Computed values

Pt₂PdNi₉ (#123)
functional: DFT (r2SCAN)
electronic density of states N(EF) with SO coupling: 1.28 per eV per atom

Au₁₂Cu₆Pd (#148)
functional: DFT (r2SCAN)
electronic density of states N(EF) with SO coupling: 0.29 per eV per atom

AuY₄Te (#62)
functional: DFT (r2SCAN)
electronic density of states N(EF) with SO coupling: 0.70 per eV per atom

Rh₃TaTi₄ (#123)
functional: DFT (r2SCAN)
electronic density of states N(EF) with SO coupling: 0.97 per eV per atom
atomisation energy per atom including spin-orbit effects: 5.86 eV/atom

Al₂CuPt (#225)
functional: DFT (r2SCAN)
electronic density of states N(EF) with SO coupling: 0.21 per eV per atom
atomisation energy per atom including spin-orbit effects: 4.74 eV/atom

In₂Mg₄Ac (#166)
functional: DFT (r2SCAN)
electronic density of states N(EF) with SO coupling: 0.34 per eV per atom

Zr₇Hf₂ (#189)
functional: DFT (r2SCAN)
electronic density of states N(EF) with SO coupling: 1.08 per eV per atom
atomisation energy per atom including spin-orbit effects: 5.65 eV/atom

Ti3NiIr2InAl2 (Amm2)
functional: DFT (r2SCAN)
electronic density of states N(EF) with SO coupling: 0.20 per eV per atom

MgHf3N (Cmcm)
functional: DFT (r2SCAN)
electronic density of states N(EF) with SO coupling: 0.52 per eV per atom
atomisation energy per atom including spin-orbit effects: 5.66 eV/atom

Y3Ir2Ga (P4/mmm)
functional: DFT (r2SCAN)
electronic density of states N(EF) with SO coupling: 0.44 per eV per atom

MnTe₂ (manganese ditelluride) (#166)
functional: r2SCAN+rVV10
electronic density of states N(EF) with SO coupling: 0.33 per eV per atom

OsY₂B₆ (#55)
functional: DFT (r2SCAN)
electronic density of states N(EF) with SO coupling: 0.07 per eV per atom
atomisation energy per atom including spin-orbit effects: 6.61 eV/atom